Calculated properties

| Crystal | Space group | Case | Functional | Calculated E$_{gap}$ [eV] |
|---|---|---|---|---|
| niobium chromium carbide (NbCr$_3$C$_4$) | Pm$\bar{3}$m, cubic | ε$_{biax}$ = -3% in the (001) plane, all other strains zero | SCAN+rVV10 | 0.00 |
| Pd$_4$Co$_4$Si$_3$Ge | I4mm, tetragonal | at the lattice parameters of Pd$_4$Pt$_4$Si$_3$Ge | HSE06 hybrid DFT | 0.00 |